Simulation summary

We ran HSE06 ΔSCF on r2SCAN+rVV10 geometries on a surface O atom (bonded to 2 Ga, and to Ga of the adsorbate; 1.8 Å below the adsorbate-free surface's top heavy atom) beside the adsorbed product of the step O-GaMe2* + O3 → O-GaMe(OOOMe)* (earlier: GaMe3 binds at O-H and loses Me as CH4) on hydroxylated β-Ga2O3(010), with 5.8 terminal OH and 5.8 bridging OH per nm² (coverage 0.73 per nm²) (remark: its lab check passed, but had no case like this; the product may have lower forms) and found that its BE(O 1s) relative to E_vac of the surface prior to adsorption (single-line experimental calibration) is 536.22 eV and its O 1s chemical shift referenced to the substrate's own O 1s line is 0.46 eV.
We ran PBEsol on r2SCAN geometries on dissolved Sn in ZrC (Fm-3m) (rich limits set by the pure elements or spontaneous vacancies, ignoring other compounds) (remark: the same calculation in r2SCAN missed its lab check) and found that its activation energy for C-vacancy-mediated diffusion at equilibrium under Zr-rich conditions, referenced to the most stable site is 2.88 eV and its activation energy for C-vacancy-mediated diffusion at equilibrium under C-rich conditions, referenced to the most stable site is 5.38 eV.
When a single Ru adatom on the Ta_0.75Mn_0.25 top layer of Ta(110) is calculated with r2SCAN+rVV10 (remark: not checked against measurements; a lower route may have been missed; the program warned about an electronic state; the clean slab's structure differs between functionals; the added element's arrangement is assumed), the activation barrier for atomic exchange between the adatom and the surface layer is 0.982 eV.
We ran LAK on r2SCAN geometries on the nearest metal to an H on metal at an O vacancy holding one H (charge -1; with two electrons trapped on metals) in amorphous 2:1:2 indium-gallium-zinc oxide (remark: such values missed their lab check; a learned potential made the glass; some sites may ionize in a larger cell; most sites are probably less stable than at charge +1) and found that its mean absolute ⁶⁷Zn quadrupolar coupling constant C_Q over 7 sites where that atom is Zn is 24.6 MHz, its minimum magnitude of the ⁶⁷Zn quadrupolar coupling constant C_Q over 7 sites where that atom is Zn is 7.6 MHz, its greatest magnitude of C_Q = e²qQ/h for ⁶⁷Zn among 7 sites where the species is Zn is 31.7 MHz and its standard deviation (1σ) of the magnitude of the ⁶⁷Zn quadrupolar coupling constant C_Q over 7 Zn sites is 9.6 MHz.
When Mo(C6H6)2 on Si-terminated tetragonal MoSi2(112) with 4.8 preadsorbed I atoms per nm² (1.65 nm² cell) is calculated with RPBE//rev-vdW-DF2 (remark: the same calculation in rev-vdW-DF2 missed its lab check on clean surfaces; includes a transfer of charge that depends on the cell, and is probably overstated), the energy of adsorption (negative = exothermic) is -0.46 eV and the change in adsorption energy relative to the clean surface (positive = weaker binding) is -0.64 eV.
When Sn on Si's site next to interstitial Co in diamond cubic Si (Fd-3m) (charge +1, spin 1, about C2v symmetry, nucleus: Sn with 4 Si at 2.52 to 2.57 Å and 1 Co at 2.85 Å, part of the defect, 2.85 Å from the atom with the most spin) is calculated with r2SCAN on HSE06 geometries (remark: rough, as it's sensitive to the k-mesh; the isotropic part lacks core polarization), the isotropic ¹¹⁹Sn hyperfine coupling constant A_iso is -23.2 MHz and the anisotropic ¹¹⁹Sn hyperfine coupling constant b (A∥ = a + 2b) is -2.00 MHz.
When the reaction Al(C2H5)2(acac)* → Al(C2H5)(acac)* + C2H5* on Al/Ru-terminated RuAl(110) (acac: acetylacetonate) is calculated with RPBE//rev-vdW-DF2, the apparent activation barrier, referenced to the gas-phase reactant is 0.26 eV.
We ran r2SCAN on an O atom (bonded to 3 In; 3.69 Å from the defect) at interstitial H (charge +1; as a hydroxyl; nearest metals In at 2.6 Å, In at 2.7 Å, In at 3.1 Å, In at 3.3 Å and In at 3.4 Å) in am-In2O3 (remark: such values missed their lab check; a learned potential made the glass; includes a lasting rearrangement of the glass) and found that its C_Q (e²qQ/h) of ¹⁷O is 5.08 MHz and its asymmetry parameter of the nuclear quadrupole interaction is 0.68.
We ran r2SCAN+rVV10//rev-vdW-DF2 on SiCl on Si-terminated Mo3Si(110) with 11.8 O atoms per nm² preadsorbed (1.35 nm² cell) (remark: the same calculation in rev-vdW-DF2 missed its lab check on clean surfaces; the surface itself rearranges; the layer rearranges into a higher form than its reference, and a lower one may exist; an adsorbed state may be short-lived; the layer has a lower arrangement that the search missed) and found that its reaction energy to form it from the gases SiH4, HCl and H2 is -0.92 eV.
When polar Pca2₁ HfO2 with cation-site fractions of 3.12% Si and 3.12% Ce (stress-free, one quasi-random Hf30SiCeO64 cell) is calculated with r2SCAN+rVV10, the average low-frequency dielectric constant at constant strain is 22.3, the κ along the long axis a (static, fixed strain) is 19.4, the static dielectric tensor component ε22 at constant strain is 24.3 and the εc at fixed strain (static, polar axis) is 23.3.
When a gallium-for-zirconium substitution paired with a tantalum-for-zirconium substitution (Ga_Zr–Ta_Zr) in monoclinic zirconium oxide (P21/c) (charge +1, spin 1/2, about C1 symmetry, nucleus: O with 3 Zr at 2.04 to 2.18 Å, 2.93 Å from the atom with the most spin) is calculated with HSE06 (remark: a lower, rearranged state exists), the ¹⁷O isotropic hyperfine coupling constant is -3.80 MHz, the anisotropic ¹⁷O hyperfine coupling constant b (A∥ = a + 2b) is -4.24 MHz, the eQV_zz/h at the ¹⁷O nucleus is -0.94 MHz, the nuclear quadrupole coupling asymmetry η is 0.50, the N↑ − N↓ in the atom's Voronoi cell is 0.023 electrons and the PAW-sphere s spin population of the atom is 0.001 electrons.
We ran HSE06 on r2SCAN+rVV10 geometries on tetragonal (P42/nmc) ZrO2 with Tb on 12.5% of the cation sites and compensating vacancies on 3.12% of the O sites (stress-free, one quasi-random Zr28Tb4O62 cell) (remark: the same calculation in r2SCAN+rVV10 missed its lab check; a more distorted form of the stress-free polar phase is lower) and found that its energy above the polar orthorhombic phase (Pca2_1) is -43.3 meV per formula unit.
When the reaction O-H* + Sn(iPr)(NMe2)3 → O-Sn(iPr)(NMe2)2* + HNMe2 (first ligand exchange) on (0001) surface of α-Al2O3, hydroxylated with 15.3 bridging OH per nm² (1.37 nm² cell) is calculated with HSE06-D3(BJ)//r2SCAN+rVV10, the calculated pre-reaction bandgap of the thin slab with surface states included is 5.60 eV, the ε_HOMO of the starting slab relative to the vacuum level is -6.36 eV, the vacuum-referenced LUMO level of the slab prior to the reaction is -0.76 eV, the calculated thin-slab Eg including surface states after reaction and desorption of any gaseous byproduct is 4.83 eV, the slab HOMO energy vs. vacuum after reaction (any gas-phase product removed) is -5.59 eV and the lowest unoccupied energy level of the product slab with respect to vacuum, without any gaseous by-product is -0.76 eV.
We ran r2SCAN on Si (Fd-3m) with Zn on 1.56% of the Si sites (7.7×10²⁰ cm⁻³) (periodic array of neutral dopants, at the undoped r2SCAN lattice, no spin-orbit coupling) (remark: not checked against measurements; one dopant per cell can't show mixed charge states) and found that its number of free holes per dopant atom is 2.
When an H atom (of a hydroxyl; nearest O at 0.983 and 1.86 Å; its O has Ga at 1.88 Å (which has 4 O), In at 2.17 Å (5 O)) at an O vacancy holding two H (charge +2; as one H on metal and a hydroxyl; the missing O was bonded to 1 In and 2 Ga; nearest metals Ga at 1.9 Å, In at 1.9 Å, Ga at 3.1 Å, Ga at 3.2 Å and Ga at 3.6 Å) in amorphous In-Ga-Zn oxide (In:Ga:Zn = 2:3:1) is calculated with LAK on r2SCAN geometries (remark: such values missed their lab check, which had only other elements; a learned potential made the glass; includes a lasting rearrangement of the glass), the quadrupolar coupling C_Q(²H) is 0.238 MHz and the asymmetry parameter of the nuclear quadrupole interaction is 0.13.
We ran r2SCAN+rVV10 on a short-circuited RhAl(110)/wurtzite AlN(0001)/RhAl(110) capacitor (8 cation planes thick, CsCl-type RhAl strained to fit the film, abrupt single-domain model, polarized from bottom to top, with one N vacancy in the outermost layer at the bottom interface, one per 83 Å², neutral cell) (remark: not checked against measurements; the electrode is strained by up to 6.4%; an electrode reconstructed) and found that its distance of the closest rhodium atom from the vacancy site in the optimised geometry is 1.56 angstrom, its distance of the closest nitrogen atom from the vacancy site in the optimised geometry is 2.89 angstrom and its distance of the closest aluminum atom from the vacancy site in the optimised geometry is 1.70 angstrom.
We ran LAK on r2SCAN geometries on an O atom (bonded to 2 Ga and 1 Zn; 2.43 Å from the defect) at an O vacancy with one H 2.2 Å away (charge -1; as H on metal; the missing O was bonded to 2 Ga and 1 Zn; the metals nearest to the vacant site are Ga at 1.4 Å, Ga at 1.6 Å, Zn at 2.4 Å, Ga at 2.7 Å and Zn at 3.1 Å) in amorphous Ga-Zn-O with Ga:Zn = 5:1 (remark: such values missed their lab check; a learned potential made the glass; metals trap two of the electrons) and found that its C_Q (e²qQ/h) of ¹⁷O is 5.59 MHz.
We ran RPBE on the rearranged defect that began as C on Al's site in Al5Mo (R-3c) (begun on the 12c Al site) (remark: not checked against measurements; a host atom left its site as it relaxed) and found that its defect formation energy relative to the lowest-energy C site at the Al-rich limit where a native defect becomes spontaneous is 1.29 eV, its defect formation energy relative to the lowest-energy C site at the Mo-rich limit where a native defect becomes spontaneous is 0.62 eV and its E_f − E_f,min for C sites at mid-range chemical potentials is 0.87 eV.
When an O vacancy near the interface of SiO2 on Ge(001) (5.3 Å into the amorphous SiO2 from interface 2, at a site bonded to 2 Si) is calculated with HSE06 (remark: one site in one model; this method missed its lab check), the isotropic HFCC (29Si) of the atom with the largest spin population, charge state +1 is -1154.1 MHz.
We ran r2SCAN on an O atom (bonded to 1 In and 3 Zn; 3.62 Å from the defect) at an O vacancy holding one H (charge -1; as H on metal; the missing O was bonded to 2 In and 2 Zn; nearest metals In at 1.9 Å, Zn at 2.1 Å, Zn at 2.1 Å, In at 2.2 Å and Zn at 3.5 Å) in amorphous In-Zn oxide (In:Zn = 1:2) (remark: not checked against measurements; a learned potential made the glass; it may ionize in a larger cell; metals trap two of the electrons, and in HSE06 such forms are almost never as stable as charge +1; without the cell's charged background, about 0.2 eV higher per unit of positive charge; with the core hole its sign may differ) and found that its O 1s BE shift (initial state only) vs. mean O BE of the defect-free film is 0.38 eV and its initial-state chemical shift of the O 1s XPS binding energy from the same atom's defect-free value is 0.02 eV.
When the reaction Sn-O + CH3OH → Sn-OCH3 + H-O of one molecule with one Sn-O bond in SnO2 in non-crystalline form (at one 2.09 Å bond picked for a low product, with the attacked Sn bonded to 6 O, and the leaving O to 3 Sn at angles of 106° and 124° to the bond, before the molecule comes) is calculated with r2SCAN+rVV10 (remark: a learned potential made the glass), the Bader effective charge of the Sn being attacked is 2.56 e and the Bader charge on the leaving O atom is -1.26 e.
We ran r2SCAN on an interstitial manganese atom (Mn_i) in divanadium nitride (P-31m) (remark: not checked against measurements) and found that its solution energy of Mn relative to bulk Mn is 4.17 eV.
When a Si dangling bond (two Si and one O back bonds) near the interface of Al-doped HfO2/SiO2/Si(001) (0.4 Å into the Si from interface 4, the lower (001) face of Si against SiO2, total charge 0, reaction: Si• + H2 → Si-H + H) is calculated with HISS (remark: one path at one site in one model; an end point may not be fully relaxed; the same calculation in HSE06 missed its lab check), the total-energy change from separated reactants to separated products is 0.81 eV.
When Ta substituting for Ir at the Σ3 (112)[1-10] symmetric tilt grain boundary in CsCl-type IrAl (substituting on the most open Ir site, one solute atom per 0.88 nm²) is calculated with r2SCAN (remark: not checked against measurements), the E_seg vs. substitutional solute in bulk IrAl (E_seg < 0: segregation favored) is -1.06 eV.